Simulation summary

CaHgGe (Pnma); r2SCAN+rVV10; net magnetization 0.00 μ_B/atom
Y5N4 (I4/mmm); r2SCAN meta-GGA; calculated bandgap energy 0.00 eV